Simulation summary

* m-hafnia, S_O-S_O complex, charge -1, spin 1/2, on the O site with 3 Hf at a mean 2.08 Å and the O site with 3 Hf at a mean 2.08 Å, about C1 symmetry, nucleus: O with 3 Hf at 2.00 to 2.13 Å, 3.28 Å from the atom with the most spin: PBEsol on HSE06 geometries ¹⁷O isotropic hyperfine coupling constant -7.15 MHz, axial component of the ¹⁷O hyperfine tensor, (A∥ − A_iso)/2 -3.67 MHz, quadrupolar coupling constant χ of oxygen-17 0.67 MHz, N↑ − N↓ in the atom's Voronoi cell 0.060 electrons